DFT results

- Si(111) terminated with one H per outermost Si atom, etch step Br2(g) → Br (on a further H) + Br (on a further Si), with the surface's Si-Si and Si-H parted, which frees HBr (the first reaction of Br2 near the Si-Si back bond of (*Si)2SiBr2; once the site has reacted with 1 HBr), 1.15 nm^2 surface supercell: r2SCAN+rVV10 r‡(Br-Br), bond cleaved in the reaction 2.69 angstrom, lower bound on the magnitude of the transition-state imaginary frequency 312 cm⁻¹
- bare amorphous HfO2, etch step Br2(g) → Br (on 1 Hf) + Br (on 2 Hf and 1 O) (Br2 breaking its Br-Br bond), 1.19 nm² cell: r2SCAN+rVV10 (remark: one patch of a glass that a learned potential made) r‡(Br-Br), bond cleaved in the reaction 3.21 angstrom, lower bound on the magnitude of the transition-state imaginary frequency 66 cm⁻¹